- Al25Te2P27 (Cm), pair in the close arrangement: DFT (PBEsol) (remark: doubtful) pair association energy (negative favors association) -0.639 eV
- LaPt3Al2 intermetallic (Cmcm), neutral La self-interstitial, 24-site supercell: OFR2 density of electronic states g(E) within roughly 0.4 eV on either side of the Fermi level 0.451 states/eV per atom